Computed values

1. TiN(111) with a monolayer of O occupying the next N sites and an H:O ratio of 1:3 in that layer, versus amorphous SiO₂ with 4.1 OH per nm², initial uptake of bis(acetylacetonato)dicarbonylruthenium with no inhibitor, 10 Pa precursor partial pressure: transition-state theory on r2SCAN+rVV10 (no better than guessing on published processes) (remark: this method missed its lab check on sticking probabilities; first steps on ideal surfaces, not a film's selectivity; one patch of a glass that a learned potential made; the limits are for a further step that takes 1 s or no time; the slab has a lower form; this approach missed its lab check on selectivity; uptake on SiO2 is rough; uptake on oxidised TiN is rough) lower limit of log10 of the uptake rate on oxidised TiN over that on SiO2 (150 °C) -1.8, upper limit of log10 of the uptake rate on oxidised TiN over that on SiO2 (150 °C) 3.2